Simulation summary

r2SCAN run on Ca2Ir2Ge2B in C2/m finished: K_0 = 89 GPa